Calculated properties

PET-OMat-S (machine-learned potential) gives Fe3Mn2 (Fmmm, no. 69) an average volume per atom of 11.3 Å^3/atom.